Calculations on Sr7CaSb2As2 [C2] (middle pair) with r2SCAN meta-GGA yield a density of states within about 0.4 eV of the Fermi energy of 0.457 states/eV per atom and a defect pairing energy (negative when pairing is favourable) of -0.011 eV.
Calculations on Al2 C1 N1 Sc6 [Fm-3m] with MVS yield a density of states within about 0.4 eV of the Fermi energy of 0.338 states/eV per atom.
With r2SCAN+SOC, we obtain for a neutral Au vacancy in PtAuBi6 [C2/m] (32-atom cell) a density of states within about 0.4 eV of the Fermi energy of 0.474 states/eV per atom.
With HISS, we obtain for Pb_As in As1 La4 S2 Sn1 [P2/m] (1 in 4) a density of states within about 0.4 eV of the Fermi energy of 0.233 states/eV per atom.
Calculations on a substitutional vanadium impurity at the Ta site in Mo1 Nb3 Ta1 [P-1] (1 in 6) with HSE06 hybrid DFT yield a density of states within about 0.4 eV of the Fermi energy of 0.896 states/eV per atom.
With HSE06 hybrid DFT, we obtain for Ti_Co in B2 cobalt monosilicide (25% Ti) a density of states within about 0.4 eV of the Fermi energy of 0.419 states/eV per atom, a spin polarization ratio near the Fermi energy of -35.98 %, a total spin magnetic moment of the cell of 2.649 μB and a largest single-site spin moment (m_max) of 1.120 μB.
With HSE12s, we obtain for V_Pt^{×} (4-fold site) in Ca2 Ni1 Pt3 Si4 [P-4m2] (30-atom cell) a density of states within about 0.4 eV of the Fermi energy of 0.367 states/eV per atom.
With DFT (PBEsol), we obtain for Ag1 Si2 Sn1 Te4 [P2/m] a density of states within about 0.4 eV of the Fermi energy of 0.333 states/eV per atom.